Formula & Space group & Case & Functional & Remark & Highest zone-center phonon [cm-1] \\
\hline
Al$_{5}$P$_{2}$AsN$_{2}$ & I$\bar{4}$m2, no. 119 & pressurized to 3 GPa & r2SCAN meta-GGA & without LO-TO splitting & 624 \\
ordered In$_{0.2}$Ga$_{0.6}$Al$_{0.2}$Sb & R3m, no. 160 & (0001)-plane biaxial strain: +1% & PET-OMat-S (machine-learned potential) & without LO-TO splitting & 306 \\
Ca$_{2}$NF (calcium nitride fluoride) & R$\bar{3}$m, no. 166 & - & r2SCAN meta-GGA & without LO-TO splitting & 487 \\
lanthanum copper telluride LaCuTe & P4/nmm, no. 129 & - & PET-OMat-S (machine-learned potential) & without LO-TO splitting & 142 \\
W-Pt-Cu compound WPt$_{2}$Cu & Pmmm, no. 47 & - & HSE06 hybrid DFT & without LO-TO splitting & 201 \\
ordered Mg$_{0.8}$Cd$_{0.2}$Te & I$\bar{4}$m2, no. 119 & - & r2SCAN meta-GGA & without LO-TO splitting & 284 \\
AgH$_{4}$MoNSe$_{4}$ & I$\bar{4}$, no. 82 & in the AgH$_{4}$MoNS$_{4}$ lattice & PET-OMAD-S+D3(BJ) (machine-learned potential) & without LO-TO splitting & 3188 \\
ordered In$_{0.5}$Ga$_{0.5}$P$_{0.5}$Sb$_{0.5}$ & Pmm2, no. 25 & uniaxially strained by +1.5% along [100] & r2SCAN meta-GGA & without LO-TO splitting & 314 \\
yttrium thallium selenide YTlSe$_{2}$ & P6$_{3}$/mmc, no. 194 & - & DFT (PBEsol) & without LO-TO splitting & 225 \\
OsO4 & I-42m & - & PET-OMat-S+D3(BJ) (machine-learned potential) & without LO-TO splitting & 997 \\
Nb-Ag compound Nb$_{5}$Ag & Cmmm, no. 65 & uniaxially strained by -3% along [100] & DFT (PBEsol) & without LO-TO splitting & 238 \\
NbC & Cmcm & - & HSE06 hybrid DFT & without LO-TO splitting & 606 \\